Simulation summary

Within scalar-relativistic ωB97M-V, an isolated pair of neutral As and Rh atoms (lowest electronic state found, head-on collision, by centre-of-mass energy) (remark: not checked against measurements) is found to have a r_min(E = 1000 eV) of 0.629 angstrom and a r_min(E = 3000 eV) of 0.4556 angstrom. Within scalar-relativistic MP2, an isolated neutral Tc–I atom pair (collision: head-on, energy: CM frame, electronic state: lowest found) (remark: not checked against measurements) is found to have a r_min(E = 1 eV) of 1.982 angstrom, a r_min(E = 3 eV) of 1.901 angstrom, a r_min(E = 10 eV) of 1.736 angstrom, a r_min(E = 30 eV) of 1.515 angstrom, a r_min(E = 100 eV) of 1.236 angstrom and a r_min(E = 300 eV) of 0.973 angstrom.